Task: estimate the r2SCAN+rVV10 result for the band of the rock of CH3 bonded to Si (the 3rd highest in wavenumber of 3 such; 2 modes per cell) at the reacting site after the step N-H* + SiMe3(NMe2) → N-SiMe3* + HNMe2 on dimerized Si(100)-(2×1) slab with one Si–NH2 and one Si–H bond per dimer (all Si–NH2 on the same side of the row) (1.2 nm² cell) (remark: the product may have lower forms).
Answer: intensity-weighted ⟨ν̃_harm⟩ 667 cm^-1 and harmonic wavenumber after deuteration (H → D) 533 cm^-1

Task: estimate the RPBE ΔSCF on r2SCAN+rVV10 geometries result for a Cl atom (in Cl4Mo; bonded to Mo; one of 2 alike) of reacted MoCl5 (split into Cl4Mo (on Mo and O) and Cl (on Mo)) on Mo(110)-(2×1)-O (θ = 1/2, 3-fold hollow sites) (coverage 0.89 per nm²) (remark: not checked against measurements; other products may be lower).
Answer: Cl 2p3/2 binding energy plus the adsorbate-free surface's work function minus the 2p3/2 binding energy of Cl bonded to H in gaseous HCl -4.87 eV

Q: What does DFT-r2SCAN give for the Σ25 (430)[001] symmetric tilt grain boundary in fluorite CoSi2 (remark: may include another fault beside the boundary; a lower structure may exist; may depend on the cell's size)?
A: The radius of the largest empty sphere, measured to the nearest atom center is 2.46 Å.

Task: estimate the HSE06 on r2SCAN geometries result for an In atom (neighbours O at 2.01, 2.11, 2.15, 2.19 and 2.37 Å; nearest metal Ga at 3.00 Å; 2.38 Å from the defect) at an O vacancy (charge +2; the missing O was bonded to 1 In, 1 Ga and 2 Zn; nearest metals Ga at 2.2 Å, In at 2.4 Å, Zn at 2.7 Å, Zn at 2.9 Å and Ga at 3.3 Å) in a-InGaZnO4 (cooling rate 270 K/ps) (remark: such values missed their lab check, which had only other elements; a learned potential made the glass; the sign means little, as η is near 1).
Answer: indium-115 quadrupolar coupling C_Q 389 MHz and quadrupole asymmetry parameter η 0.99

Q: What does HISS give for an N(Si)2 dangling-bond defect near the interfaces of Si3N4 with the polar faces of GaN (2.7 Å into the amorphous Si3N4 from interface 1, the Ga face, (0001), of GaN against Si3N4, total charge 0, reaction: N• + H2 → N-H + H) (remark: one path at one site in one model; the bonds that change differ from those named; the released atom ends up bonded, not free; not checked against measurements)?
A: The forward activation energy is 0.68 eV, the energy of the transition state relative to the final state is 2.27 eV and the energy difference between final and initial states, E_f − E_i is -1.60 eV.

Task: estimate the optB86b-vdW result for a 3-layer stack of WSi2N4 in AbBcBbA BcCaCcB CaAbAaC stacking (sites lettered from the bottom, anions in capitals) (remark: not checked against measurements).
Answer: interlayer distance between the facing atomic planes of layers 1 and 2 from the bottom 2.989 Å and interlayer distance between the facing atomic planes of layers 2 and 3 from the bottom 2.989 Å

Q: What does rev-vdW-DF2//r2SCAN+rVV10 give for ZnEt2 adsorbed on amorphous Si3N4 with 4.3 NH2 and 4.3 NH per nm² (coverage 0.43 per nm², intact) (remark: not checked against measurements; one small patch, and a learned potential made the glass; the surface is metastable, as it has a lower form)?
A: The energy of adsorption, negative when adsorption is favorable is -0.79 eV.

Task: estimate the DD-r2SCAN result for a sulfur substitutional on carbon (S_C) in 4H-SiC in P6_3mc, no. 186 (on the hexagonal site of C, net spin 1 μB at charge +1 and 0 μB at charge 0) (remark: from an extrapolated curve; such barriers missed their lab check, and real ones can be far lower).
Answer: classical electron-capture energy barrier from the crossing of the configuration-coordinate curves, initial charge +1 0.02 eV